DFT results

- wurtzite GaN (P63mc), Mn on Ga's site next to a vacancy of N, net spin 3 μB at charge +2 and 4 μB at charge +1: HISS (remark: a lower electronic state was found; such values missed their lab check) vertical optical emission energy, conduction band to defect, charge +2 before capture 2.50 eV, vertical absorption energy for exciting an electron from the defect at charge +1 to the conduction band 4.03 eV, E_abs for hole photoemission to the valence band from q = +2 (vertical) 1.56 eV
- cubic SrTiO3 (Pm-3m) with La on 12.5% of the Sr sites (2.1×10²¹ cm⁻³), periodic array of neutral dopants, at the undoped r2SCAN lattice, no spin-orbit coupling: HSE06 on r²SCAN geometries (remark: not checked against measurements; forms that distort the whole host were lower) EF relative to the CB edge (undoped host, equal number of excess electrons, jellium countercharge) 0.262 eV
- aqueous conversion of [Mn(C2H4NO2)2(H2O)2] (distorted octahedral, sextet, ligand bound by 2 amine N and 2 carboxyl O) to [Mn(C2H4NO2)2(H2O)] (trigonal bipyramidal, sextet, ligand bound by 2 amine N and 2 carboxyl O), balanced by liquid water; ligand, in any protonation state: glycinate: LC-ωPBE-D3(BJ)/SMD//B3LYP-D4 with no outer waters (remark: not checked against measurements) ΔG°(25 °C) 0.4 kJ/mol
- tetragonal NbAl3 (I4/mmm, no. 139), Na_Al center, lowest-energy inequivalent site: r²SCAN (remark: not checked against measurements) dissolution energy of Na with elemental bulk Na and Al as reference states 2.67 eV
- monoclinic HfO2(010) between TiN(001) electrodes, O atom (bonded to 4 Hf at 2.09 to 2.48 Å; 2.5 Å from the defect's centre; 4.2 Å into the monoclinic HfO2(010) from the electrode's outer plane) at an O vacancy (4.4 Å into the monoclinic HfO2(010) from the electrode's outer plane) in a stack: LAK ΔSCF on r²SCAN geometries (remark: atoms' shifts narrowly missed their lab check; one small model of the interface; the stack has a lower, rebuilt form; the oxide's binding energies are probably too high) O 1s BE (vs. EF, calibrated to one measured line) 531.64 eV
- Ge(100)-(2×1) with singly H-capped dimer atoms and 3.1 O/nm² adsorbed, removal of one surface atom as GeO(g), surface area of 1.28 nm² per cell: RPBE//r²SCAN+rVV10 (remark: not checked against measurements; a rebuilt layer, which a real surface needn't reach; an upper bound) removal energy at the easiest site found, with any ligands taken from the surface 2.98 eV
- c-Si, Pt_Si–Sn_Si center, lowest-energy configuration for each charge state: HSE (remark: the spin is unsure) defect relaxation volume for q = 0 9.0 Å^3, lowest (most negative or least positive) strain derivative of the formation energy among defect orientations, (001) biaxial tension, q = 0 -149 meV/%, biaxial strain coefficient of the defect formation energy ((001) plane, tensile positive), highest value over all orientations, charge state 0 -29 meV/%, dE_f/dε for uniaxial stress ∥ [110] (ε > 0 in tension, q = 0, min. over orientations) -165 meV/%, highest slope of formation energy vs. tensile strain among defect orientations, uniaxial stress along [110], charge 0 25 meV/%
- tetragonal HfSiO4 (I4_1/amd, no. 141), La_Hf–P_Si center, charge -1, spin 1/2, about C1 symmetry, nucleus: O with 1 P at 1.67 Å and 2 Hf at 2.07 to 2.21 Å, 1.67 Å from the atom with the most spin: PBEsol on HSE06 geometries (remark: this charge is never the stable one) Fermi contact hyperfine coupling a_iso of ¹⁷O -123 MHz, A_dip(¹⁷O) (A∥ = A_iso + 2A_dip) -24.2 MHz, electric quadrupole interaction constant eQV_zz/h of O-17 -3.85 MHz, atomic spin population (Voronoi partitioning) 0.156 electrons